First-principles data

1. β-Ga2O3 in C2/m, Mg on Ga's site next to Zn on Ga's site, in its lowest form at each charge: HSE06 (remark: the spin is unsure; the supercell may bias an open shell's anisotropy; not checked against measurements) slope of the defect formation energy versus biaxial strain in the (001) plane (tensile positive) for charge state 0 -204 meV/%, strain derivative of the defect formation energy under uniaxial tension along [100], charge state 0 -94 meV/%
2. HfO2 in Pca21, N on O's site next to Sc on Hf's site, in its lowest form at each charge: HSE06 (remark: the supercell may bias an open shell's anisotropy; not checked against measurements) formation energy shift per percent of tensile biaxial (001) strain, q = +1, at E_F = E_V -28 meV/%, dE^f/dε under [100] uniaxial tension, charge state +1, E_F = E_V 24 meV/%
3. hafnon (HfSiO4), La-Ti pair (La(Hf)–Ti(Hf)), lowest-energy structure taken separately for each charge: DD-r2SCAN (remark: the supercell may bias an open shell's anisotropy; not checked against measurements) slope of the defect formation energy versus biaxial strain in the (001) plane (tensile positive) for charge state 0 -195 meV/%, minimum ∂E_form/∂ε over orientations, uniaxial tension along [100] with lateral relaxation, charge state 0 -110 meV/%, maximum ∂E_form/∂ε over orientations, uniaxial tension along [100] with lateral relaxation, charge state 0 -75 meV/%
4. monoclinic ZrO2, Ge-Ge pair (Ge(Zr)–Ge(Zr)), lowest-energy structure taken separately for each charge: r2SCAN (remark: the supercell may bias an open shell's anisotropy; not checked against measurements) formation energy shift per percent of tensile biaxial (001) strain, q = +1, at E_F = E_V 430 meV/%, dE^f/dε under [100] uniaxial tension, charge state +1, E_F = E_V 68 meV/%
5. cubic Y2O3, Hf-N pair (Hf(Y)–N(O)), lowest-energy structure taken separately for each charge: DD-r2SCAN (remark: the supercell may bias an open shell's anisotropy; not checked against measurements) lowest (most negative or least positive) strain derivative of the formation energy among defect orientations, (001) biaxial tension, charge state +1, Fermi level at the valence band maximum 47 meV/%, max. slope of formation energy vs. (001) biaxial tensile strain across orientational variants of the defect, q = +1, E_F = VBM 54 meV/%, lowest slope of formation energy vs. tensile strain among defect orientations, uniaxial stress along [110], charge +1, Fermi level at the valence band maximum -1 meV/%, max. dE_f/dε over orientations (uniaxial stress ∥ [110], tensile ε > 0, q = +1, E_F = E_VBM) 39 meV/%
6. alpha-quartz SiO2, Al-Zr pair (Al(Si)–Zr(Si)), lowest-energy structure taken separately for each charge: HSE06 (remark: the supercell may bias an open shell's anisotropy; not checked against measurements) slope of the defect formation energy versus biaxial strain in the (001) plane (tensile positive) for charge state 0 -115 meV/%, minimum ∂E_form/∂ε over orientations, uniaxial tension along [100] with lateral relaxation, charge state 0 -86 meV/%, maximum ∂E_form/∂ε over orientations, uniaxial tension along [100] with lateral relaxation, charge state 0 -13 meV/%
7. cubic In2O3, Mg-vacancy pair (Mg(In)–V(In)), lowest-energy structure taken separately for each charge: r2SCAN (remark: the supercell may bias an open shell's anisotropy; not checked against measurements) min. slope of formation energy vs. (001) biaxial tensile strain across orientational variants of the defect, charge 0 -16 meV/%, biaxial strain coefficient of the defect formation energy ((001) plane, tensile positive), highest value over all orientations, charge state 0 50 meV/%, minimum ∂E_form/∂ε over orientations, uniaxial tension along [110] with lateral relaxation, charge state 0 -46 meV/%, maximum ∂E_form/∂ε over orientations, uniaxial tension along [110] with lateral relaxation, charge state 0 35 meV/%
8. Si2N2O in Cmc21, #36, Al-Al pair (Al(Si)–Al(Si)), lowest-energy structure taken separately for each charge: HSEsol (remark: the supercell may bias an open shell's anisotropy; not checked against measurements) slope of the defect formation energy versus biaxial strain in the (001) plane (tensile positive) for charge state 0 -170 meV/%, strain derivative of the defect formation energy under uniaxial tension along [100], charge state 0 -99 meV/%
9. α-Al2O3 in R-3c, #167, Al-site Re (Re(Al)), lowest-energy structure taken separately for each charge: DD-r2SCAN (remark: the supercell may bias an open shell's anisotropy; not checked against measurements) formation energy shift per percent of tensile biaxial (001) strain, q = -1, at E_F = E_V -371 meV/%, lowest slope of formation energy vs. tensile strain among defect orientations, uniaxial stress along [100], charge -1, Fermi level at the valence band maximum -134 meV/%, max. dE_f/dε over orientations (uniaxial stress ∥ [100], tensile ε > 0, q = -1, E_F = E_VBM) -126 meV/%
10. beta-Si3N4, Al-Mg pair (Al(Si)–Mg(Si)), lowest-energy structure taken separately for each charge: HSEsol (remark: the supercell may bias an open shell's anisotropy; not checked against measurements) slope of the defect formation energy versus biaxial strain in the (001) plane (tensile positive) for charge state 0 -353 meV/%, minimum ∂E_form/∂ε over orientations, uniaxial tension along [100] with lateral relaxation, charge state 0 -202 meV/%, maximum ∂E_form/∂ε over orientations, uniaxial tension along [100] with lateral relaxation, charge state 0 -45 meV/%
11. MgO, Sc-Ti pair (Sc(Mg)–Ti(Mg)), lowest-energy structure taken separately for each charge: DD-r2SCAN (remark: the supercell may bias an open shell's anisotropy; not checked against measurements) min. slope of formation energy vs. (001) biaxial tensile strain across orientational variants of the defect, charge 0 -152 meV/%, biaxial strain coefficient of the defect formation energy ((001) plane, tensile positive), highest value over all orientations, charge state 0 -128 meV/%, minimum ∂E_form/∂ε over orientations, uniaxial tension along [110] with lateral relaxation, charge state 0 -99 meV/%, maximum ∂E_form/∂ε over orientations, uniaxial tension along [110] with lateral relaxation, charge state 0 -21 meV/%
12. bixbyite Sc2O3, Al-N pair (Al(Sc)–N(O)), lowest-energy structure taken separately for each charge: HSE06 (remark: the supercell may bias an open shell's anisotropy; not checked against measurements) min. slope of formation energy vs. (001) biaxial tensile strain across orientational variants of the defect, charge 0 53 meV/%, biaxial strain coefficient of the defect formation energy ((001) plane, tensile positive), highest value over all orientations, charge state 0 105 meV/%, minimum ∂E_form/∂ε over orientations, uniaxial tension along [110] with lateral relaxation, charge state 0 4 meV/%, maximum ∂E_form/∂ε over orientations, uniaxial tension along [110] with lateral relaxation, charge state 0 41 meV/%